Calculated properties

Formula; Symmetry; Case; Theory; Result
cubic intermetallic OsAl; Pm-3m, #221; -; a learned potential, quasi-harmonic to first order, on a structure that the potential relaxed and DFT didn't; linear thermal expansion coefficient αc at 300 K calculated with a machine learning interatomic potential 7.2 ×10⁻⁶ K⁻¹
YScZr2N4; R-3m; -; r²SCAN; cell volume per atom 12.4 Å3/atom
triclinic cesium scandium hafnium oxide (CsScHf7O16); P1, #1; temperature: 300; Boltzmann equation in r2SCAN; "orientation-averaged phonon thermal conductivity at 300 K from r²SCAN Boltzmann transport calculations 5.49 W/m·K; smallest principal value of the lattice thermal conductivity tensor at 300 K from the Boltzmann transport equation with r²SCAN 3.32 W/m·K; κL,max/κL,min at 300 K (r2SCAN, BTE) 2.87; r2SCAN Boltzmann-equation mean phonon linewidth relative to frequency at 300 K 1.66 %; relative coherence contribution to the lattice thermal conductivity at 300 K (BTE, r2SCAN) 6.06 %"
monoclinic cesium manganese chromium fluoride (CsMnCrF7); C2, #5; -; r2SCAN+U; ΔEf -2.98 eV/atom